First-principles data

alpha-AlF3 (space group R-3c), interstitial Ag by HSE06 hybrid DFT (remark: a lower state may be missing; the guest may have taken a host atom's site; less sure for a partly filled d or f shell; the host's gap may be too narrow; this method missed its lab check) -> (1+/1-) charge transition level above the VBM 8.91 eV, (1+/1-) charge transition level below the CBM 1.64 eV
InAl7N8 (space group Cm), Pt on Al's site, an ordered alloy, on the 2a site with 4 N neighbours at a mean 1.91 Å by DD-RSH-CAM (remark: spin-orbit coupling matters here, and is left out; less sure for a partly filled d or f shell) -> (2+/1+) charge transition level above the VBM 0.71 eV, (2+/1+) charge transition level below the CBM 4.51 eV, (1+/0) charge transition level above the VBM 1.66 eV, (1+/0) charge transition level below the CBM 3.56 eV, (0/1-) charge transition level above the VBM 2.94 eV, (0/1-) charge transition level below the CBM 2.28 eV
α-alumina (space group R-3c), substitutional C impurity at the Al site, spin state with total moment 1 μB for defect charge 0 and 0 μB for defect charge -1 by HISS (remark: it has rearranged away from the named sites; this method missed its lab check) -> (0/1-) charge transition level above the VBM 5.78 eV, (0/1-) charge transition level below the CBM 3.66 eV
beta-silicon nitride (space group P6_3/m), pair made of H in an interstitial position and a substitutional C impurity at the N site, N site surrounded by 3 Si atoms averaging 1.74 Å away, m_tot(q = -1) = 1 μB, m_tot(q = -2) = 0 μB, q = -1 not in its ground-state configuration by r2SCAN meta-GGA (remark: one charge is never the lowest (negative U); the pair isn't bound at some charges; this method missed its lab check) -> (1-/2-) charge transition level above the VBM 2.68 eV, (1-/2-) charge transition level below the CBM 2.31 eV
monoclinic hafnium oxide (space group P2_1/c), pair made of a substitutional Sn impurity at the Hf site and a substitutional Si impurity at the Hf site, most stable geometry for each charge state by DD-r²SCAN (remark: its two charges lie on unlike sites or axes; not checked against measurements) -> (0/2-) charge transition level above the VBM 4.87 eV, rate of change with pressure of ET − EV for the (0/-2) level 41 meV/GPa, pressure coefficient of EC − ε(0/-2) -33 meV/GPa
diamond cubic silicon (space group Fd-3m), pair made of F in an interstitial position and Zn at a substitutional site, most stable geometry for each charge state by DD-r²SCAN -> (0/1-) charge transition level above the VBM 0.42 eV, rate of change with pressure of ET − EV for the (0/-1) level 0 meV/GPa, pressure coefficient of EC − ε(0/-1) -17 meV/GPa
zirconium silicate (space group I4_1/amd), pair made of a substitutional N impurity at the O site and a substitutional F impurity at the O site, most stable geometry for each charge state by r2SCAN meta-GGA (remark: its two charges lie on unlike sites or axes; not checked against measurements) -> (1+/0) charge transition level above the VBM 1.30 eV, rate of change with pressure of ET − EV for the (+1/0) level -4 meV/GPa, pressure coefficient of EC − ε(+1/0) 31 meV/GPa
GaAlSb2 (space group P-4m2), Zr on Al's site, an ordered alloy by HSE06 hybrid DFT (remark: spin-orbit coupling matters here, and is left out; less sure for a partly filled d or f shell; this method missed its lab check) -> (1+/0) charge transition level above the VBM 0.58 eV, (1+/0) charge transition level below the CBM 0.51 eV
(NH3)_S in free-standing monolayer 2H-WS2 by r²SCAN+rVV10 (remark: such values missed their lab check) -> (2+/1+) charge transition level above the VBM -0.62 eV, (2+/1+) charge transition level below the CBM 2.59 eV, absolute (+2/+1) transition level (vacuum level = 0) -6.57 eV
α-gallium oxide (space group R-3c), substitutional C impurity at the O site by DD-RSH-CAM (remark: an unsure finite-size correction; the host's gap may be too wide) -> (6+/4+) charge transition level above the VBM 3.24 eV, (6+/4+) charge transition level below the CBM 2.66 eV
B4 zinc oxide, substitutional Bi impurity at the Zn site, spin state with total moment 0 μB for defect charge +3 and 1 μB for defect charge +2 by HSE06 hybrid DFT -> (3+/2+) charge transition level above the VBM 0.13 eV, (3+/2+) charge transition level below the CBM 2.41 eV
α-beryllium oxide, missing O atom, spin state with total moment 0 μB for defect charge -2 and 1 μB for defect charge -3 by HSE06 hybrid DFT (remark: one charge is never the lowest (negative U)) -> (2-/3-) charge transition level above the VBM 8.89 eV, (2-/3-) charge transition level below the CBM 0.67 eV